DFT results

According to LDA, polar orthorhombic (Pca21) Hf0.5Zr0.5O2 with Sn on 6.25% of the cation sites (clamped to the polar phase's (111) plane at +2% biaxial strain, in its own lowest orientation, one quasi-random Hf15Zr15Sn2O64 cell) (remark: not checked against measurements) has a theoretical energy gap (counting any defect levels) of 3.65 eV.

At the DD-PBE0 on r²SCAN+rVV10 geometries level, a 16-formula-unit rock-salt MgO cell with 1 Ge on the Mg sublattice and 1 empty Mg site (lowest-energy arrangement identified, zero stress, space group I4/mmm) (remark: not checked against measurements) shows a theoretical energy gap of 7.47 eV.

At the r²SCAN level, polar orthorhombic (Pca21) HfO2 with Sc on 6.25% of the cation sites and compensating vacancies on 1.56% of the O sites (clamped to the polar phase's (111) plane at +1% biaxial strain, in its own lowest orientation, one quasi-random Hf30Sc2O63 cell) (remark: not checked against measurements) shows a theoretical energy gap (counting any defect levels) of 4.02 eV.

According to HSE06 on r²SCAN+rVV10 geometries, polar orthorhombic HfO2 (space group Pca2_1) with 6.25% of the cations replaced by Al and 6.25% by Ta ((001) film, 0% biaxial strain, Hf28Al2Ta2O64 SQS cell, homogeneous polarization switching via the tetragonal phase) (remark: the tetragonal structure is distorted) has a theoretical energy gap (at the transition state) of 5.56 eV.

At the r²SCAN+rVV10 level, non-polar orthorhombic (Pbcn) HfO2 with Eu on 6.25% of the cation sites and compensating vacancies on 1.56% of the O sites (stress-free, one quasi-random Hf30Eu2O63 cell) (remark: not checked against measurements; 4f levels left out) shows a theoretical energy gap (counting any defect levels) of 3.86 eV.

According to HSE06 on r²SCAN+rVV10 geometries, (Sr, Nb)-codoped t-ZrO2 (P42/nmc) with dopants on 3.12% and 6.25% of cation sites, respectively (fully relaxed, single Zr29Nb2SrO64 SQS) (remark: not checked against measurements) has a theoretical energy gap (counting any defect levels) of 4.98 eV.

At the LDA level, (In, F) co-substituted perovskite SrZrO3 (1 In on Zr sites and 1 F on O sites per 8 formula units) (lowest in energy of the arrangements tried, cell shape and volume relaxed, space group P1) (remark: not checked against measurements) shows a theoretical energy gap of 3.55 eV.

According to r²SCAN+rVV10, rutile TiO2 with 1 Ga for Ti and 1 V for Ti in 16 formula units (lowest arrangement found, stress-free, space group Cm) (remark: not checked against measurements) has a theoretical energy gap of 1.87 eV.

According to HSE06 on r²SCAN+rVV10 geometries, polar orthorhombic (Pca21) HfO2 with Y on 6.25% of the cation sites and compensating vacancies on 1.56% of the O sites ((001) film at -1% biaxial strain, one quasi-random Hf30Y2O63 cell, uniform polarization reversal with the polar and spacer layers swapping roles) has a theoretical energy gap (at the transition state) of 5.38 eV.

At the HSE06 on r²SCAN+rVV10 geometries level, antipolar orthorhombic (Pbca) HfO2 doped with 6.25 cat.% La, charge-compensated by oxygen vacancies on 1.56% of the O sites (εxx = εyy = -2% referred to the polar phase's (001) plane, this phase's own lowest-energy orientation, one SQS realization, Hf30La2O63) (remark: not checked against measurements) shows a theoretical energy gap (counting any defect levels) of 5.21 eV.

At the r²SCAN+rVV10 level, layered hexagonal ZnO with Ga donors on 12.5% of the cation sublattice and compensating metal-site vacancies on 6.25% of it, flat layers imposed (fully relaxed, single Zn39Ga6O48 SQS) (remark: the same calculation in HSE06 missed its lab check) shows a theoretical energy gap (counting any defect levels) of 1.48 eV.

According to HSE06 on r²SCAN+rVV10 geometries, Ga/Y co-doped rocksalt AlN with 4.17% Ga and 4.17% Y on the cation sites (fully relaxed, single Al44Ga2Y2N48 SQS) (remark: this method missed its lab check) has a theoretical energy gap (counting any defect levels) of 5.09 eV.

At the HSE06 on r²SCAN+rVV10 geometries level, (Y, P)-codoped t-Hf0.5Zr0.5O2 (P42/nmc) with dopants on 6.25% and 6.25% of cation sites, respectively (fully relaxed, single Hf14Zr14Y2P2O64 SQS) (remark: not checked against measurements; the tetragonal cell is distorted, and is tetragonal only on average) shows a theoretical energy gap (counting any defect levels) of 5.79 eV.

According to HSE06 on r²SCAN+rVV10 geometries, polar orthorhombic Hf0.5Zr0.5O2 (space group Pca2_1) with 3.12% of the cations replaced by Mg and 3.12% by W (σ = 0, one Hf15Zr15MgWO64 SQS supercell, coherent polarization reversal with polar/spacer layer exchange) (remark: another path to the same state is lower) has a theoretical energy gap (at the transition state) of 4.41 eV.

At the LDA level, a bilayer of GaSe-type GaInS2 (S-Ga-In-S from the bottom) in AbbA BaaB stacking (site order: bottom to top, uppercase = anion) (remark: not checked against measurements) shows a theoretical energy gap of 1.48 eV.

According to HSE06 on r²SCAN+rVV10 geometries, polar orthorhombic Hf0.5Zr0.5O2 (space group Pca2_1) with 12.5% of the cations replaced by Sc and 6.25% by W (fully relaxed, single Hf13Zr13Sc4W2O64 SQS) (remark: not checked against measurements) has a theoretical energy gap (counting any defect levels) of 3.74 eV.

According to HSE06 on r²SCAN+rVV10 geometries, wurtzite-structure AlN containing 4.17 at.% beryllium and 4.17 at.% tin relative to total cations (fully relaxed, single Al44Be2Sn2N48 SQS) (remark: this method missed its lab check) has a theoretical energy gap (counting any defect levels) of 4.80 eV.

At the r²SCAN+rVV10 level, Hf0.75Zr0.25O2 + 3.12 at.% Ge (cation basis), orthorhombic Pbca, antipolar (fully relaxed, single Hf23Zr8GeO64 SQS) (remark: not checked against measurements) shows a theoretical energy gap (counting any defect levels) of 4.06 eV.

At the HSE06 on r²SCAN+rVV10 geometries level, a bilayer of PtSSe (S-Pt-Se from the bottom) in AbC BaC stacking (site order: bottom to top, uppercase = anion) (remark: not checked against measurements) shows a theoretical energy gap of 1.44 eV.

According to HSE06 on r²SCAN+rVV10 geometries, Mg-doped m-ZrO2 (space group P21/c), 3.12 cat.% Mg, with 1.56% compensating and 3.12% uncompensated vacancies on the O sites (fully relaxed, single Zr31MgO61 SQS) (remark: not checked against measurements) has a theoretical energy gap (counting any defect levels) of 1.50 eV.

At the HSE06 on r²SCAN+rVV10 geometries level, polar o-HfO2 with 6.25% of the cations replaced by Lu and 1.56% of the O sites left vacant as compensation ((001) film, -2% biaxial strain, Hf30Lu2O63 SQS cell, homogeneous polarization switching via the tetragonal phase) shows a theoretical energy gap (at the transition state) of 5.51 eV.

At the DD-PBE0 on r²SCAN+rVV10 geometries level, anatase TiO2 with 1 B for Ti and 1 interstitial H in 16 formula units (lowest arrangement found, stress-free, space group P1) (remark: not checked against measurements) shows a theoretical energy gap of 3.57 eV.

At the HSE06 on r²SCAN+rVV10 geometries level, oxygen-doped wurtzite Al0.75Sc0.25N (6.25% of the anion sites) with 2.08% compensating cation vacancies ((0001) film, -3% biaxial strain, one Al35Sc12N45O3 SQS, lowest-barrier unconstrained switching path found, 48 f.u.) shows a theoretical energy gap (at the transition state) of 4.50 eV.

At the r²SCAN+rVV10 level, zinc-blende-type AlN alloyed with Be and Zr at cation fractions of 4.17% and 4.17%, respectively (fully relaxed, single Al44Be2Zr2N48 SQS) (remark: the same calculation in HSE06 missed its lab check) shows a theoretical energy gap (counting any defect levels) of 3.18 eV.

According to HSE06 on r²SCAN+rVV10 geometries, antipolar orthorhombic (Pbca) HfO2 with La on 12.5% of the cation sites and compensating vacancies on 3.12% of the O sites, with the dopants filling adjacent cation planes in turn, normal to the polar phase's c axis (stress-free, Hf28La4O62 cell) (remark: not checked against measurements) has a theoretical energy gap (counting any defect levels) of 5.56 eV.

According to HSE06 on r²SCAN+rVV10 geometries, KTaO3 in its perovskite form ((110) film at -2% biaxial strain, space group Cmmm) (remark: not checked against measurements) has a theoretical energy gap of 3.57 eV.

At the HSE06 on r²SCAN+rVV10 geometries level, hafnium-doped wurtzite Al0.75Sc0.25N (6.25% of the cation sites) with 2.08% compensating cation vacancies (Al32Sc12Hf3N48 SQS (one configuration), (0001) film strained biaxially by -3%, homogeneous +P to -P or reverse switching through the layered hexagonal structure) shows a theoretical energy gap (at the transition state) of 2.97 eV.

According to r²SCAN+rVV10, perovskite SrTiO3:Pb (6 Pb_Sr per 8 f.u.) (one SQS realization, zero-stress geometry, s.g. P4mm) (remark: not checked against measurements) has a theoretical energy gap of 1.98 eV.

According to r²SCAN+rVV10, Zn/Ta co-substituted anatase TiO2 with 1 Zn and 2 Ta on the Ti sublattice per 16 f.u. (lowest-energy arrangement identified, zero stress, space group P-4m2) (remark: not checked against measurements) has a theoretical energy gap of 2.43 eV.

According to r²SCAN+rVV10, h-BN-like AlN with 8.33% Y substitution on the cation sublattice, layers constrained to be planar (lattice-matched in plane to wurtzite (0001), biaxially strained by -2%, one SQS supercell (Al44Y4N48)) (remark: the same calculation in HSE06 missed its lab check) has a theoretical energy gap (counting any defect levels) of 3.26 eV.

According to HSE06 on r²SCAN+rVV10 geometries, tetragonal (P42/nmc) Hf0.5Zr0.5O2 with N on 3.12% of the anion sites and compensating vacancies on 1.56% of the O sites (clamped to the polar phase's (111) plane at +2% biaxial strain, in its own lowest orientation, one quasi-random Hf16Zr16O61N2 cell) (remark: not checked against measurements; the tetragonal cell is distorted, and is tetragonal only on average) has a theoretical energy gap (counting any defect levels) of 5.21 eV.

At the r²SCAN level, HfO2 + 6.25 at.% Sn (cation basis), orthorhombic Pbca, antipolar (εxx = εyy = 0% referred to the polar phase's (111) plane, this phase's own lowest-energy orientation, one SQS realization, Hf30Sn2O64) (remark: not checked against measurements) shows a theoretical energy gap (counting any defect levels) of 4.46 eV.